the Langmuir–Hinshelwood step N(CH3)2* + N2H4* → HN(CH3)2* + NH2NH* on Mo(321) was studied in RPBE//rev-vdW-DF2 (remark: a much lower path may exist), where its activation barrier from the separately adsorbed reactants equals 1.39 eV.
Within r2SCAN+rVV10//rev-vdW-DF2, the reaction C2H4* + O* → CH2CH* + OH* on the Rh(111) surface (remark: the same calculation in rev-vdW-DF2 missed its lab check; the slab's lower magnetic state isn't used) is found to have an activation barrier from the separately adsorbed reactants of 1.41 eV.
the step RuH2(PF3)4* + H* → RuH(PF3)4* + H2* on the Ru/Si-terminated (110) facet of RuSi in the CsCl structure was studied in optB88-vdW//rev-vdW-DF2 (remark: the same calculation in rev-vdW-DF2 missed its lab check; only an estimate, as no saddle converged), where its activation barrier from the separately adsorbed reactants equals 0.36 eV.
Within RPBE//rev-vdW-DF2, the reaction HI* + Cl* → HCl* + I* on Co(0001) is found to have an activation barrier from the separately adsorbed reactants of 0.07 eV.
Within rev-vdW-DF2, the reaction CH3CO* + O* → CH2CO* + OH* on the Ir(111) surface (remark: this method missed its lab check; the barrier may be too low, as DFT didn't follow the whole path) is found to have an activation barrier from the separately adsorbed reactants of 1.24 eV.
the reaction CH3CH* + O* → CH2CH* + OH* on the Ru(10-15) surface was studied in RPBE//rev-vdW-DF2, where its activation barrier from the separately adsorbed reactants equals 1.70 eV.
Within rev-vdW-DF2, the reaction CH3CH(CH3)NCHCNC(CH2)CH2* + O* → CH3CH(CH2)NCHCNC(CH2)CH2* + OH* on the Ni(111) surface (remark: this method missed its lab check) is found to have an activation barrier from the separately adsorbed reactants of 1.46 eV.
Within RPBE//rev-vdW-DF2, the reaction Ti(N(CH3)2)2Cl2* + Al* → Ti(N(CH3)2)2Cl* + AlCl* on Al-terminated γ-TiAl(110) is found to have an activation barrier from the separately adsorbed reactants of 0.43 eV.
Within optB88-vdW//rev-vdW-DF2, the reaction Ti(N(CH3)2)2Cl2* + Al(N(CH3)2)2* → Al(N(CH3)2)2Cl* + Ti(N(CH3)2)2Cl* on Al-terminated Al3Ti(110) (remark: the same calculation in rev-vdW-DF2 missed its lab check) is found to have an activation barrier from the separately adsorbed reactants of 0.89 eV.
Within RPBE//rev-vdW-DF2, the reaction Ni(dmap)* + H* → Ni* + Hdmap* on Al/Ni-terminated NiAl(110) (Hdmap: 1-dimethylamino-2-propanol, dmap: 1-dimethylamino-2-propoxide) is found to have an activation barrier from the separately adsorbed reactants of 1.86 eV.
H2* + Cl* → HCl* + H* on tetragonal WSi2 (112), Si-terminated surface was studied in RPBE//rev-vdW-DF2, where its activation barrier from the separately adsorbed reactants equals 1.32 eV.
Within RPBE//rev-vdW-DF2, the step AlBr* + H* ⟶ HBr* + Al* on the mixed Al/Sc-terminated Al3Sc(111) slab (remark: only an estimate, as no saddle converged; the top lies below the separated reactants or products) is found to have an activation barrier from the separately adsorbed reactants of 1.83 eV.
the reaction WOCl4* + Zn* → WOCl3* + ZnCl* on the W(110) surface was studied in rev-vdW-DF2 (remark: this method missed its lab check; only an estimate, as no saddle converged), where its activation barrier from the separately adsorbed reactants equals 0.00 eV.
Within RPBE//rev-vdW-DF2, the surface step AlH(CH3)2F* + IrF5* → Al(CH3)2F* + IrHF5* on the Al/Ir-terminated (110) face of IrAl (remark: a bond is so stretched that an adsorbate may be little more than its pieces; only an estimate, as no saddle converged) is found to have an activation barrier from the separately adsorbed reactants of 0.90 eV.
Within r2SCAN+rVV10//rev-vdW-DF2, the formation of Rh(CH3CH(CH2)CH3)(PF3)2* and Al(CH3CH(CH2)CH3)2Cl* from Rh(PF3)2* and Al(CH3CH(CH2)CH3)3Cl* on the Al/Rh-terminated RhAl(110) slab (remark: the same calculation in rev-vdW-DF2 missed its lab check) is found to have an activation barrier from the separately adsorbed reactants of 1.18 eV.
the reaction Co(iPr-amd)2* + H* → Co(iPr-amd)* + HiPr-amd* on Co/Si-terminated CoSi(100) (HiPr-amd: N,N'-diisopropylacetamidine, iPr-amd: N,N'-diisopropylacetamidinate) was studied in RPBE//rev-vdW-DF2 (remark: close to its periodic image, so may depend on the cell's size; the barrier may be far too high, as the path may not begin at the reactant's lowest pose), where its activation barrier from the separately adsorbed reactants equals 1.06 eV.
H2* + F* → HF* + H* on the mixed silicon–titanium-terminated (0001) surface of Ti5Si3 was studied in RPBE//rev-vdW-DF2 (remark: the program warned about an electronic state; its magnetic state may differ from rev-vdW-DF2's; a much lower path may exist), where its activation barrier from the separately adsorbed reactants equals 2.52 eV.
the surface step AlH(CH3)2Br* + TaBr4* → Ta(CH3)Br4* + AlH(CH3)Br* on the aluminum-terminated (110) face of Al3Ta was studied in RPBE//rev-vdW-DF2 (remark: a lower path, on which other bonds change too, may exist; only an estimate, as no saddle converged), where its activation barrier from the separately adsorbed reactants equals 2.71 eV.
Within optB88-vdW//rev-vdW-DF2, the NH3 + O → NH2 + OH reaction with all species adsorbed on Co/Si-terminated CoSi2(110) (remark: the same calculation in rev-vdW-DF2 missed its lab check; the saddle has no imaginary mode on a rigid slab) is found to have an activation barrier from the separately adsorbed reactants of 0.87 eV.
Within RPBE//rev-vdW-DF2, the reaction TiBr* + H* → Ti* + HBr* on Si-terminated C54-TiSi2(111) (remark: the top lies below the separated reactants or products) is found to have an activation barrier from the separately adsorbed reactants of 2.07 eV.
Within optB88-vdW//rev-vdW-DF2, the reaction Co(iPr-amd)2* + H* → Co(iPr-amd)* + HiPr-amd* on Al/Co-terminated CoAl(110) (HiPr-amd: N,N'-diisopropylacetamidine, iPr-amd: N,N'-diisopropylacetamidinate) (remark: the same calculation in rev-vdW-DF2 missed its lab check; the program warned about an electronic state) is found to have an activation barrier from the separately adsorbed reactants of 2.36 eV.
the reaction Ni(dmap)* + H* → Ni* + Hdmap* on Ni/Si-terminated NiSi(111) (Hdmap: 1-dimethylamino-2-propanol, dmap: 1-dimethylamino-2-propoxide) was studied in r2SCAN+rVV10//rev-vdW-DF2 (remark: the same calculation in rev-vdW-DF2 missed its lab check; the saddle is only one stage's, and another may be higher; a much lower path may exist; DFT didn't follow the whole path), where its activation barrier from the separately adsorbed reactants equals 2.71 eV.
Within optB88-vdW//rev-vdW-DF2, the reaction SiCl* + H* → HCl* + Si* on Si-terminated tetragonal MoSi2(112) precovered with 14.5 O per nm² (1.24 nm² cell) (remark: the same calculation in rev-vdW-DF2 missed its lab check on clean surfaces' barriers; the surface itself rearranges; the layer rearranges into a higher form than its reference, and a lower one may exist; the layer has a lower arrangement that the search missed; the barrier may be too high, as the path starts above the reactants' lowest state; may include a further rebuilding of the surface) is found to have an activation barrier from the separately adsorbed reactants of 4.03 eV and a reverse activation barrier from the separately adsorbed products of 1.18 eV.
Within optB88-vdW//rev-vdW-DF2, the step from PtF* + H* to Pt* + HF* on the PtSi(011) slab terminated by silicon (axes chosen so that c > a > b) (remark: the same calculation in rev-vdW-DF2 missed its lab check) is found to have an activation barrier from the separately adsorbed reactants of 1.31 eV.